hexagonal InS [P6_3/mmc, no. 194] / phonons at Γ and the response to a field (r²SCAN+rVV10) / relative permittivity εr (static, AMSET input) 8.6 / effective polar-optical-phonon (POP) energy 38 meV
tetragonal Zn2HgMg2Se5 [I-4m2, no. 119] / phonons at Γ and the response to a field (r²SCAN+rVV10) / relative permittivity εr (static, AMSET input) 10.6 / effective polar-optical-phonon (POP) energy 18 meV
trigonal AlGaN2 [P3m1, no. 156] / phonons at Γ and the response to a field (r²SCAN) / relative permittivity εr (static, AMSET input) 9.0 / effective polar-optical-phonon (POP) energy 101 meV
Ba2YGaTe5 [Cmc21] / phonons at Γ and the response to a field (r²SCAN+rVV10) / relative permittivity εr (static, AMSET input) 14.0 / effective polar-optical-phonon (POP) energy 15 meV